[r2SCAN] monoclinic barium disilicate: net magnetic moment μ = 0.00 μ_B/atom
[r2SCAN] Ni3Rh4 (I4/mmm) (remark: the magnetic order is undecided): net magnetic moment μ = 0.85 μ_B/atom
[r2SCAN] BaSi4O9 (P-6c2): net magnetic moment μ = 0.00 μ_B/atom
[r2SCAN] Al2SiSe (I-42d): net magnetic moment μ = 0.00 μ_B/atom